zinc-blende GaAs (F-43m), B on Ga's site next to a vacancy of Ga, charge -2, spin 1/2, about Cs symmetry, nucleus: As with 4 Ga at 2.45 to 2.48 Å, 3.97 Å from the atom with the most spin, mean of 2 alike; HSE06; quadrupole coupling constant e²qQ/h of ⁷⁵As 9.71 MHz; EFG asymmetry parameter η 0.60; net spin within the atom's Voronoi cell 0.042 electrons; s-orbital spin population in the atom's PAW sphere 0.001 electrons; PAW-sphere p spin population of the atom 0.024 electrons